Calculated properties

With DFT-r2SCAN, we obtain for a (0 1 0)-oriented triclinic W2CuBiO8 surface (P-1) (terminated by a half layer of BiCu over O) an onset of empty surface states below the bulk CB edge of 0.14 eV and a mean in-plane tensile surface stress of -0.5 N/m.